TiHfCl6 (space group P-31c) | r2SCAN+U+rVV10 | me* (DOS) 8.3 mₑ | effective conduction band density of states (300 K) 6e+20 per cm³ | spacing of the two lowest conduction bands in the spin channel of the CBM 0.00 eV | hole mass 24 mₑ | DOS effective mass m*_DOS (holes) 18 mₑ | effective valence band density of states (300 K) 1.9e+21 per cm³
NpNaGeO5 (space group C2/c) | DFT-r2SCAN | me* (DOS) 15 mₑ | effective conduction band density of states (300 K) 1.4e+21 per cm³ | spacing of the two lowest conduction bands in the spin channel of the CBM 0.05 eV | hole mass 15 mₑ | DOS effective mass m*_DOS (holes) 18 mₑ | effective valence band density of states (300 K) 1.9e+21 per cm³
K2AgVS4 (space group Fddd) | r2SCAN+rVV10 | me* (DOS) 5.6 mₑ | effective conduction band density of states (300 K) 3.3e+20 per cm³ | energy separation between the two lowest conduction bands 0.00 eV | hole mass 1.3 mₑ | DOS effective mass m*_DOS (holes) 2.2 mₑ | effective valence band density of states (300 K) 8.3e+19 per cm³
C15H11IO4 (space group P-1) | r2SCAN+rVV10 | me* (DOS) 9.6 mₑ | effective conduction band density of states (300 K) 7.5e+20 per cm³ | energy separation between the two lowest conduction bands 0.01 eV | hole mass 2.6 mₑ | DOS effective mass m*_DOS (holes) 3.2 mₑ | effective valence band density of states (300 K) 1.4e+20 per cm³